crystal	symmetry	system	theory	surface energy [J/m2]
Ta2WN3 (11-20) surface	P-6m2	d_slab = 4.4 Å	PET-OMat-S (machine-learned potential)	2.30